Compound & System & Functional & Remark & Result \\
\hline
unsupported 5-cation-layer (001) slab cleaved from ferroelectric o-ZrO$_{2}$ (Pca21) & polar axis c, bare, faces named by its polarization as cut & r2SCAN+rVV10 & not checked against measurements; the film left that phase as it relaxed, and what it became depends on the search; the k-mesh can miss a band edge & ionization energy at the positive polar face 6.99 eV; VBM depth below the vacuum level of the negative polar face 7.24 eV; depth of the conduction band minimum below the vacuum level of the positive polar face 3.39 eV; E$_{ea}$ (negatively polarised face) 3.64 eV; theoretical bandgap energy (counting any surface states) 3.60 eV \\
unsupported 8-cation-layer (011) slab cleaved from ferroelectric o-HfO$_{2}$ (Pca21) & polar axis c, with 1 × (NH2⁻ added on the positive face and H⁺ added on the negative face) per 37 Å² cell & r2SCAN+rVV10 & not checked against measurements; sensitive to the arrangement of H; the k-mesh can miss a band edge & ionization energy at the positive polar face 5.83 eV; VBM depth below the vacuum level of the negative polar face 4.87 eV; depth of the conduction band minimum below the vacuum level of the positive polar face 2.53 eV; E$_{ea}$ (negatively polarised face) 1.57 eV; theoretical bandgap energy (counting any surface states) 3.30 eV \\
freestanding Hf$_{0.5}$Zr$_{0.5}$O$_{2}$ membrane with (010) faces and 5 cation layers, derived from the monoclinic P21/c polymorph & Hf and Zr in alternate planes, bare & HSE06 on r2SCAN+rVV10 geometries & not checked against measurements; it may have no barrier to the lower form; only metastable; the k-mesh can miss a band edge & ionisation energy on the higher-vacuum-level side 8.52 eV; IP (surface with the lower vacuum level) 8.35 eV; electron affinity (EA) at the higher-vacuum-level face 3.69 eV; electron affinity relative to the lower of the film's two vacuum levels 3.52 eV; theoretical bandgap energy (counting any surface states) 4.83 eV \\